Simulation summary

Within r2SCAN, S substituting for N (next to 1 Mo and 5 Sc) in Sc3MoN4 [P2/c] (1 in 16) is found to have an a-axis length of 5.527 Å, a unit cell dimension b of 6.346 Å, a lattice constant c of 5.450 Å, a mean distance between the dopant and its 6 nearest neighbours of 2.416 Å and a volume change per atom of 4.129 %. The (100) face of MgS [#136] (d_slab = 10.2 Å) was studied in LDA, where its E_surf equals 0.5 J/m².